DFT results

Within rev-vdW-DF2, the surface reaction Al(Me-amd)(C2H5)(ads) → Al(Me-amd)(ads) + C2H5(ads) on RuAl(110) (Al/Ru termination) (Me-amd: N,N'-dimethylacetamidinate) (remark: this method puts whole depositions too far uphill) is found to have a surface reaction energy ΔE, each adsorbate in its own cell of -0.12 eV.

Within RPBE//rev-vdW-DF2, the formation of HCOO* and H* from HCOOH* on the Ir(111) slab with EtCp preadsorbed at a surface density of 1.2 nm⁻² (A = 1.61 nm²) (remark: not checked against measurements) is found to have a surface reaction energy ΔE, each adsorbate in its own cell of -0.40 eV.